Compound, System, Functional, Remark, Result
Si(110) (rest of the surface covered with H), "reaction SnH3* + H* → SnH2* + H2(g) (elimination from an adsorbed fragment; the group's H leaves with the other site's H) at two bonded surface atoms (Ge-SnH3 and Ge-H), 1.25 nm² cell", HSE06-D3(BJ)//r2SCAN+rVV10 with a ωB97M-V cluster correction, not checked against measurements; the path's product lies well above the lowest, ΔE‡_rev (adsorbed products → TS) 0.40 eV
"H-precovered AlN(0001), reaction site excepted", "reaction Ga(C2H5)3(g) + NH2* → NH(Ga(C2H5)2)* + C2H6(g) (exchange with a surface group; the two bonds swap partners) at a surface Al atom, H on three top atoms in four, a neighbouring Al bears H, 1.00 nm² cell", HSE06-D3(BJ)//r2SCAN+rVV10, not checked against measurements; a higher saddle may lie on the way; a lower path may exist; the saddle covers only a later part of the step; the saddle covers only part of the step; the saddle may be that of another motion; the surface rearranged as it relaxed, reverse barrier relative to an intermediate state 1.94 eV
regular Si-Si bond site near the interface in model 2 of the SiO2/Si(001) stack, "1.9 Å into the Si from interface 1, total charge 0, reaction: Si-Si + HF → Si-F + H-Si", RPBE, one path at one site in one model; an end point may not be fully relaxed; not checked against measurements, reverse barrier 2.02 eV
"hydroxylated (101) surface of α-cristobalite SiO2, 4.9 OH nm⁻², all single silanols", "reaction O-Ru(C5H5)* + H2O → O-Ru(OH)* + CpH (co-reactant's ligand exchange; following O-H* + RuCp2 → O-Ru(C5H5)* + CpH; the grafted Ru is bonded to one O and one OH of the surface), 1.63 nm² cell", rev-vdW-DF2//r2SCAN+rVV10, r2SCAN+rVV10 missed its lab check on barriers; a lower path may exist; a spin crossing wasn't calculated; the product has a lower form, reverse barrier relative to an intermediate state 0.46 eV
near-interface indium dangling bond (backed by two phosphorus atoms and one oxygen atom) in a stack of Al2O3 on indium-terminated InP(001), "0.4 Å into the InP from interface 2, the lower cation-terminated (001) face of InP against Al2O3, total charge 0, reaction: In• + NH3 → In-NH2 + H", r2SCAN+rVV10, "one path at one site in one model; the released atom ends up bonded, not free; not checked against measurements", reverse barrier 0.73 eV
Ge(110) with one F on each top Ge atom, "etch step (*Ge)GeF3 + Br(g) → *Ge• + GeBrF3(g) (Br• breaking the last Ge-Ge back bond; once the site has reacted with 2 F2), 1.36 nm² cell", HSE06-D3(BJ)//r2SCAN+rVV10, this method missed its lab check on barriers; other bonds change too; semilocal DFT tends to lower or remove radicals' barriers, "barrier for the reverse step, starting from the adsorbed products 2.39 eV; overall barrier including desorption (largest rise from any state to a later one) 0.50 eV"
β-Si3N4(0001) with surface group densities of 6.0 nm⁻² for NH2 and 6.0 nm⁻² for NH, "etch step (*N)2ZrF2 + HF(g) → (*N)ZrF3 + *NH (HF breaking the Zr-N back bond; once the site has reacted with 1 HF; Zr in place of the reacting Si atom; the site also has a dative bond to *NH; the site also has a dative bond to *NH2), 1.50 nm² cell", RPBE//r2SCAN+rVV10, r2SCAN+rVV10 missed its lab check on barriers; a higher saddle may lie on the way; the saddle covers only a later part of the step; the saddle covers only part of the step; the saddle may be that of another motion, reverse barrier 0.82 eV
"chlorine-passivated (2×1) reconstruction of the silicon (001) surface, outside the reaction site", "reaction BH3(g) → BH2* + H* (dissociative adsorption) at the two atoms of one dimer (bare Si and bare Si), 2.36 nm² cell", HSE06-D3(BJ)//r2SCAN+rVV10, r2SCAN+rVV10 missed its lab check on barriers; a higher saddle may lie on the way; the saddle covers only a later part of the step; the saddle covers only part of the step, reverse barrier 0.05 eV
dangling bond of Si3≡C• type near the SiO2 interface with both polar faces of 4H-SiC (model 3), "0.7 Å into the 4H-SiC from interface 2, the C face, (000-1), of 4H-SiC against SiO2, total charge 0, reaction: C• + H2 → C-H + H", r2SCAN, one path at one site in one model; the same calculation in HSE06 missed its lab check, "reverse barrier 0.15 eV; reaction energy, ΔE 0.15 eV"
interfacial Si dangling bond with two Si and one O neighbours at SiO2 on Si0.75Ge0.25(001) coherently strained to Si, "0.7 Å into the Si0.75Ge0.25 from interface 2, total charge +1, reaction: Si-H → bare Si + H on a nearby anion", HISS, one path at one site in one model; the same calculation in HSE06 missed its lab check, reverse barrier 0.12 eV
Cl-covered GaN(0001) having three Cl atoms for each four uppermost Ga, "etch step *GaCl + *N + HF(g) + HF(g) → *GaCl-F + *N-H + HF(g), where F is shared with Ga and Ga (HF splitting its H-F bond over GaCl and N, with a second HF as the proton's relay), at a site where one N atom starts bonded to Ga at 1.93, Ga at 1.94, Ga at 1.95, Ga at 1.98 Å, 1.05 nm² cell", rev-vdW-DF2//r2SCAN+rVV10, not checked against measurements; a higher saddle may lie on the way; other bonds change too; the polar slab has an unscreened field; the product isn't quite the equation's; the saddle covers only a later part of the step; the saddle covers only part of the step, "barrier for the reverse step, starting from an intermediate 0.72 eV"
regular Si-Si bond near the SiO2/strained-Si0.5Ge0.5(001) interface (lattice-matched in plane to Si), "1.6 Å into the Si0.5Ge0.5 from interface 1, total charge 0, reaction: Si-Si + NH3 → Si-NH2 + H-Si", r2SCAN+rVV10, one path at one site in one model; an end point may not be fully relaxed; not checked against measurements, reverse barrier 1.70 eV